{"formula": "Al7BN8", "sg": "Cm", "case": "point defect C_N, ordered alloy structure, 2a position with a local environment of 1 B and 3 Al, site–neighbour distances averaging 1.83 Å", "xc": "DFT (r2SCAN)", "distance from the C atom to its nearest neighbour, N (charge +3) [Å]": 1.36, "displacement of the C atom from the lattice site (charge +3) [Å]": 1.52, "distance from the C atom to its nearest neighbour, N (charge +2) [Å]": 1.52, "displacement of the C atom from the lattice site (charge +2) [Å]": 0.39, "distance from the C atom to its nearest neighbour, B (charge -1) [Å]": 1.54, "displacement of the C atom from the lattice site (charge -1) [Å]": 0.06}
{"formula": "wurtzite InN", "case": "point defect C_In", "xc": "hybrid DFT (HSE06)", "distance from the C atom to its nearest neighbour, N (charge +1) [Å]": 1.41, "displacement of the C atom from the lattice site (charge +1) [Å]": 0.69}